Simulation summary

Crystal & Symmetry & Functional & Remark & Result \\
\hline
Mg$_2$Zn$_3$SeS$_4$ & I$\bar{4}$m2, tetragonal & Boltzmann equation in r²SCAN & - & lattice thermal conductivity anisotropy ratio κ$_{max}$/κ$_{min}$ at room temperature (BTE, r2SCAN) 1.79; lowest principal lattice thermal conductivity at room temperature from the phonon Boltzmann equation with r2SCAN force constants 8.68 W/mK; r2SCAN average phonon linewidth-to-frequency ratio at room temperature 1.3 %; directionally averaged lattice thermal conductivity κ$_L$ at room temperature from the r2SCAN phonon BTE 13.28 W/mK \\
Zn$_3$SeS$_2$ & Cc, monoclinic & Boltzmann equation in r²SCAN & - & lattice thermal conductivity anisotropy ratio κ$_{max}$/κ$_{min}$ at room temperature (BTE, r2SCAN) 1.19; lowest principal lattice thermal conductivity at room temperature from the phonon Boltzmann equation with r2SCAN force constants 16.36 W/mK; mean relative phonon linewidth at room temperature (BTE, r2SCAN) 1.47 %; directionally averaged lattice thermal conductivity κ$_L$ at room temperature from the r2SCAN phonon BTE 17.88 W/mK; r2SCAN orientationally averaged lattice thermal conductivity κ$_{lat}$ for 20 nm grains at room temperature 2.92 W/mK \\
Ba$_3$Co$_2$O$_9$ & R$\bar{3}$c, rhombohedral & Boltzmann equation in r²SCAN & without scattering by spins & lattice thermal conductivity anisotropy ratio κ$_{max}$/κ$_{min}$ at room temperature (BTE, r2SCAN) 1.39; lowest principal lattice thermal conductivity at room temperature from the phonon Boltzmann equation with r2SCAN force constants 2.12 W/mK; lattice thermal conductivity (κ$_{xx}$ + κ$_{yy}$ + κ$_{zz}$)/3 at room temperature in r2SCAN 2.67 W/mK \\
Cu$_2$SiTe$_3$ & Cc, monoclinic & Boltzmann equation in r²SCAN & - & lattice thermal conductivity anisotropy ratio κ$_{max}$/κ$_{min}$ at room temperature (BTE, r2SCAN) 1.06; lowest principal lattice thermal conductivity at room temperature from the phonon Boltzmann equation with r2SCAN force constants 6.12 W/mK; mean relative phonon linewidth at room temperature (BTE, r2SCAN) 1.29 %; directionally averaged lattice thermal conductivity κ$_L$ at room temperature from the r2SCAN phonon BTE 6.25 W/mK \\